hydroxylated hexagonal La₂O₃(0001) with a surface OH concentration of 10.0 × 10¹⁴ cm⁻², Cl atom (in Cl3Hf; bonded to Hf) of the adsorbed product of the step O-H* + HfCl4 → O-HfCl3* + HCl, areal coverage of 0.83 per square nanometer
functional: PBEsol ΔSCF on r2SCAN+rVV10 geometries
remark: not checked against measurements; one of several forms of this termination; the surface is metastable, as it has a lower form; the product may have lower forms; a little less sure, as it converged slowly
Cl 2p3/2 binding energy shift relative to Cl bonded to Hf in gas-phase HfCl₄: -4.16 eV

α-cristobalite SiO₂(101) with 4.9 single Si-OH groups per nm², reaction O-HfCl3* + MeOH → O-HfCl2(OMe)* + HCl (co-reactant's ligand exchange; following O-H* + HfCl4 → O-HfCl3* + HCl; the grafted Hf is bonded to one O and one OH of the surface), surface supercell of 1.63 nm²
functional: HSE06-D3(BJ)//r2SCAN+rVV10
remark: r2SCAN+rVV10 missed its lab check on barriers
ΔE‡ (from the adsorbed state): 1.06 eV
transition-state energy relative to the separated reactants: -0.04 eV
ΔE‡_rev (adsorbed products): 0.11 eV
Ea,overall incl. desorption (largest energy increase from any state to a later one): 1.31 eV

gaseous Cu(OMe), name: methoxocopper
functional: ωB97M-V without VV10//ωB97X-D3(BJ)
permanent electric dipole moment: 4.01 D

unsupported 6-cation-layer (100) slab cleaved from ferroelectric o-Hf₀.₅Zr₀.₅O₂ (Pca21), c as the polar axis, Hf layers alternating with Zr layers, each surface carrying 2 adsorbed H₂O per 26 Å²
functional: r2SCAN+rVV10
remark: not checked against measurements
relative change in interlayer spacing from the bulk value for cation layers 1 and 2 (layer 1 at the positive face of the polarisation): 0.9 %
relative change in interlayer spacing from the bulk value for cation layers 2 and 3 (layer 1 at the positive face of the polarisation): 0.2 %
relative change in interlayer spacing from the bulk value for cation layers 3 and 4 (layer 1 at the positive face of the polarisation): 0.1 %
relative change in interlayer spacing from the bulk value for cation layers 4 and 5 (layer 1 at the positive face of the polarisation): 0.0 %
relative change in interlayer spacing from the bulk value for cation layers 5 and 6 (layer 1 at the positive face of the polarisation): 0.3 %